Simulation summary

PBEsol ΔSCF on r2SCAN geometries gives C incorporated on the O sublattice in MgO (charge -2, atom: Mg with 1 C at 2.05 Å and 5 O at 2.16 to 2.19 Å, 2.1 Å from the defect) (remark: such values missed their lab check, which had only other elements; the frozen core may make Mg's shifts 10 to 20% too large) a change in magnesium 2p binding energy from its perfect-crystal value of -1.97 eV.